Computed values

Calculations on tetrakis(dimethylamido)hafnium adsorbed on a full inhibitor layer of butyl(dimethylamino)dimethylsilane (bound by SiMe2(nBu)(NMe2) → SiC8H20N* + ½ H2; 1.9 per nm²), less one molecule per cell, on bare Ru(0001) surface (lateral cell area 1.57 nm², under 10 Pa of gas) with transition-state theory on optB88-vdW//r2SCAN+rVV10 (remark: not checked against measurements; the inhibitors move aside, over an unknown barrier; with estimated vibrations) yield a common logarithm of the fraction of sites occupied by the intact molecule at equilibrium at 250 °C, disregarding reactions of -0.1.
Calculations on H2 adsorbed on TiN(111), with a full layer of O in the places of the next N, and H on one O in three, carrying the product of O-H* + MoCp2H2 → O-MoH(C5H5)2* + H2 (lateral cell area 0.93 nm², under 10 Pa of gas) with transition-state theory on rev-vdW-DF2//r2SCAN+rVV10 (remark: not checked against measurements; the precursor's own reaction is doubtful; the reference surface relaxed to a lower form) yield a common logarithm of the fraction of sites occupied by the intact molecule at equilibrium at 250 °C, disregarding reactions of -7.9.
With transition-state theory on optB88-vdW//r2SCAN+rVV10, we obtain for the reaction Hf(NO3)4 → Hf(NO3)3* + NO3* at a full inhibitor layer of aniline (bound by aniline + OH* → C6H6N* + H2O; 4.2 per nm²), less one molecule per cell, on amorphous HfO2 with 6.7 OH per nm² (1.19 nm² cell, gas at 10 Pa) (remark: not checked against measurements; from a constrained structure, not a true saddle; one patch of a glass that a learned potential made; the product can fall back, so it assumes a further step that takes 1 s; with estimated vibrations) a log10 of the net rate per site in s⁻¹ at 150 °C, for this reaction in the absence of competing ones of -8.7, a log10 of the net rate per site in s⁻¹ at 250 °C, for this reaction in the absence of competing ones of -10.1 and a log10 of the net rate per site in s⁻¹ at 350 °C, for this reaction in the absence of competing ones of -11.0.
With transition-state theory on optB88-vdW//r2SCAN+rVV10, we obtain for the reaction [C6H6N]* + Hf(MeCp)2Me2 → Me* + [C6H6N]Hf(MeCp)2Me (Hf(MeCp)2Me2 = dimethylbis(methylcyclopentadienyl)hafnium) at a full inhibitor layer of aniline (bound by aniline → C6H6N* + ½ H2; 5.4 per nm²) on bare Cu(111) surface (lateral cell area 1.48 nm², under 10 Pa of gas) (remark: not checked against measurements; a surface atom is drawn up, over an unknown barrier; an inhibitor lifts off the surface, over an unknown barrier; an unconfirmed saddle; the separated products may be too high; with estimated vibrations) a log10 of the net rate per site in s⁻¹ at 150 °C, for this reaction in the absence of competing ones of -17.1, a log10 of the net rate per site in s⁻¹ at 250 °C, for this reaction in the absence of competing ones of -13.2 and a log10 of the net rate per site in s⁻¹ at 350 °C, for this reaction in the absence of competing ones of -10.5.
Calculations on the reaction HfCl4 → HfCl3* + Cl* at a full inhibitor layer of (tert-butyl)(dimethylamino)dimethylsilane (bound by SiMe2(tBu)(NMe2) → SiC8H20N* + ½ H2; 2.0 per nm²) on bare W(110) surface (lateral cell area: 1.48 nm²) with r2SCAN+rVV10 (remark: not checked against measurements; the inhibitors move aside, over an unknown barrier) yield a ΔEr for forming the adsorbed products from the non-interacting reactants of -1.22 eV.
With ωB97M-V//r2SCAN+rVV10, we obtain for the reaction [C4H9S]* + Ru(tmm)(CO)3 → [C4H9S]Ru(tmm)(CO)2* + CO (Ru(tmm)(CO)3 = tricarbonyl(trimethylenemethane)ruthenium) at a full inhibitor layer of butanethiol (bound by BuSH + OH* → C4H9S* + H2O; 5.8 per nm²), less one molecule per cell, on hydroxylated hexagonal La2O3(0001), with 10.0 OH per nm² (1.20 nm² cell) (remark: not checked against measurements; other bonds change too; the slab has a lower form; the surface has many forms, and lower ones may exist) a ΔEr for forming the adsorbed products from the non-interacting reactants of 1.53 eV and a reaction energy including product desorption, relative to the separated reactants of 1.57 eV.
With transition-state theory on HSE06-D3(BJ)//r2SCAN+rVV10, we obtain for the reaction O-H* + Co(iPr-amd)2 → O-Co(iPr-amd)* + HiPr-amd (Co(iPr-amd)2 = bis(N,N'-diisopropylacetamidinato)cobalt) on methylated amorphous SiO2 (a model of SiOCH), with 2.8 Si-CH3 and 1.4 OH per nm² (1.45 nm² cell, gas at 10 Pa) (remark: r2SCAN+rVV10 missed its lab check on sticking probabilities; one patch of a glass that a learned potential made; the slab may have a lower form) an Arrhenius activation energy Ea with the adsorbed state as initial state, T = 250 °C of 0.15 eV, a log10(k/s⁻¹) from the adsorbed state at 250 °C of 10.3, a log10 of the back-reaction rate constant in s⁻¹ at 250 °C of 6.8 and a lg of the reactive collision probability at the surface at 250 °C of -0.1.